Calculated properties

amorphous Si87Ca13 oxynitride with 43% N / r²SCAN+rVV10 (remark: a learned potential made the glass; this method failed its lab check; its conductivities tend to be low) / harmonic Allen-Feldman heat conductivity at 300 K 0.995 W/m·K / thermal diffusivity at 300 K 0.515 mm²/s
amorphous As5Se68S27 / r²SCAN+rVV10 (remark: a learned potential made the glass; this method failed its lab check; its conductivities tend to be low) / harmonic Allen-Feldman heat conductivity at 300 K 0.127 W/m·K / thermal diffusivity at 300 K 0.0985 mm²/s
amorphous Ge₃₉Te₂₁Se₄₀ / r²SCAN+rVV10 (remark: a learned potential made the glass; this method failed its lab check; its conductivities tend to be low) / harmonic Allen-Feldman heat conductivity at 300 K 0.150 W/m·K / thermal diffusivity at 300 K 0.115 mm²/s
amorphous Ag₇Ge₇Sb₂₅Se₆₁ / r²SCAN+rVV10 (remark: a learned potential made the glass; this method failed its lab check; its conductivities tend to be low) / harmonic Allen-Feldman heat conductivity at 300 K 0.166 W/m·K / thermal diffusivity at 300 K 0.121 mm²/s